{"compound": "monoclinic Ba₂N₂Br", "space_group": "C2/c, #15", "system": "under uniaxial strain of -2.4% in the [100] direction, other dimensions fixed", "method": "PET-MAD-S 1.6 (machine-learned potential)", "lowest optical phonon at the zone centre (negative if imaginary) [cm⁻¹]": 68.25}
{"compound": "CdRhPdZn", "space_group": "F-43m", "method": "rSCAN", "density of states within about 0.2 eV of the Fermi level [states/eV per atom]": 0.216, "mean Fermi velocity [10⁵ m/s]": 8.267}
{"compound": "tetragonal K₂O", "space_group": "P4₂/mnm, #136", "method": "PET-OMAD-S (machine-learned potential)", "lowest optical phonon at the zone centre (negative if imaginary) [cm⁻¹]": 62.82}
{"compound": "tetragonal Sc₃Ru₂Ir", "space_group": "P4/mmm, #123", "method": "LDA", "volume [Å³/atom]": 15.6}
{"compound": "KRhS2", "space_group": "P-3m1", "method": "r2SCAN", "volume [Å³/atom]": 20.2}
{"compound": "Tl3In2Cl2Br3", "space_group": "Cm", "system": "+2.4% biaxial strain in the (001) plane", "method": "LDA", "volume [Å³/atom]": 32.0}
{"compound": "rhombohedral AcGaF₆", "space_group": "R3̄m, #166", "system": "under 8 GPa", "method": "r2SCAN", "remark": "without LO-TO splitting", "highest zone-center phonon frequency [cm-1]": 629}
{"compound": "rhombohedral Ta₂W₅", "space_group": "R3̄m, #166", "method": "r2SCAN", "density of states within about 0.2 eV of the Fermi level [states/eV per atom]": 0.357}